Calculated properties

r2SCAN predicts that MgCu2-type ScAl2 has a phonon-limited resistivity at room temperature along the most conductive direction (r2SCAN) of 16.23 uOhm cm, a r2SCAN electrical resistivity anisotropy ratio (max/min) of 1, a r2SCAN electron-phonon resistivity at 77 K in the Ziman approximation of 1.46 uOhm cm, a phonon-limited (1/ρ)(dρ/dT) at room temperature from r2SCAN of 0.397 % per K, a r2SCAN Drude scattering time τ at room temperature of 17.3 fs and a ħω_p (r²SCAN) of 4.17 eV.

PBEsol predicts that Sc2RhO2 [I4/mmm] (wavelength: 633, thickness: 10) has a chroma C* of 15, a solar absorptivity of a planar surface of 56 %, a visible light transmittance of a film 10 nm thick of 53 %, a hyperbolic bandwidth of 0.45 eV and a difference in reflectivity between polarization directions at a wavelength of 633 nm of 14 points.

r2SCAN+rVV10, averaged at 300 K predicts that lead chloride iodide [Pnma] has an average hole effective mass of 1.73 mₑ.

DD-r2SCANH with spin-orbit coupling predicts that PbHgP2Se6 [P-1] has a difference between the lowest direct and fundamental band gaps (E_dir − E_g) in DD-r2SCANH of 0.00 eV.

HSE06+D3 predicts that Ca3AsI3 [Pm-3m] has a net spin moment of 0.0 μB per atom.

PBEsol predicts that ZrIrPt [Pnma] has a volume per atom of 16 Å³ per atom.

r2SCAN with independent particles and HSE06's gap, at 589 nm gives MgTi5Sb2O16 [Cmmm] a double refraction at 589 nm (if that is longer than the direct-gap wavelength) of 0.206 and a sub-direct-gap refractive index n(589 nm) of 2.31.

r2SCAN predicts that beta-manganese selenide has a maximum eigenvalue of the hole effective-mass tensor of 4.29 mₑ, a separation ΔE between the top valence band and the next lower band at the hole band edge of 0.29 eV, a smallest splitting between the lowest and next conduction bands near the conduction band minimum of 0.45 eV and a minimum energy spacing between the highest and second-highest valence bands near the band edge of 0.00 eV.

r2SCAN predicts that TiPN3 [Cc] has a heat of formation of -1.0 eV/atom.

r2SCAN predicts that Ni3HgSnS2 [R-3m] has a volume per atom of 16 Å³ per atom.

r2SCAN+rVV10 predicts that Cs2UCl6 [P-3m1] has a heat of formation of -2.4 eV/atom. Experimentally, Cs2UCl6 (P-3m1) has a formation enthalpy of -476.7 kcal/mol (298 K, solution calorimetry).

r2SCAN predicts that Re2Al3Ge [Amm2] has a heat of formation of -0.3 eV/atom.

r2SCAN predicts that potassium bromate [R3m] has a clamped-ion permittivity ε_∞ computed with the r2SCAN functional of 2.76.

r2SCAN gives Ta3Al [Pm-3n] a net spin moment of 0.0 μB per atom.

r2SCAN gives CdReCO6 [P-1] a net spin moment of 0.0 μB per atom.

r2SCAN gives Ti2O3F2 [Cmmm] a volume per atom of 13 Å³ per atom.

r2SCAN predicts that TaV2Os [Fm-3m] has a net spin moment of 0.0 μB per atom.

HSE06 predicts that potassium fluoroselenite [P21/m] (remark: without LO-TO splitting) has a highest-frequency Γ mode without LO–TO splitting of 936 cm⁻¹.

r2SCAN predicts that MgBe2P2 [P-3m1] has a low-frequency dielectric constant of 16.

r2SCAN, from the optical spectrum predicts that Rh3Te2 [Cmcm] has a Drude plasma frequency of 3.76 eV.

r2SCAN+rVV10 gives Zr5TlSb2 [I4/mcm] a heat of formation of -0.6 eV/atom.

r2SCAN+rVV10 gives LiBaI3 [Cmcm] a computed band gap of 3.5 eV.

PBEsol predicts that Hf4CN2S2 [P-3m1] (wavelength: 633, thickness: 10) has a CIE 1976 colour parameter b* of 11, a chroma C* of 14, a solar absorptivity of a planar surface of 47 %, a visible light transmittance of a film 10 nm thick of 56 %, a hyperbolic bandwidth of 0.60 eV and a difference in reflectivity between polarization directions at a wavelength of 633 nm of 23 points.

r2SCAN gives omeiite (OsAs2) [Pnnm] a computed smallest direct gap of 1.06 eV.